Q: What does HSE06 on r2SCAN geometries give for an H atom (of a hydroxyl; nearest O at 0.975 and 2.36 Å; its O has Zn at 2.20 Å (which has 4 O), In at 2.21 Å (5 O), In at 2.26 Å (5 O)) at interstitial H (charge +1; as a hydroxyl; nearest metals Zn at 2.6 Å, In at 2.6 Å, In at 2.7 Å, Zn at 2.9 Å and Zn at 3.1 Å) in a-InGaZnO4 at a low density of 5.24 g/cm³ (remark: such values missed their lab check, which had only other elements; a learned potential made the glass)?
A: The quadrupole coupling C_Q of ²H is 0.275 MHz and the field-gradient asymmetry η is 0.04.